Mg6ZnIn5 (P2/m, #10) by r2SCAN => E_f -0.1 eV/atom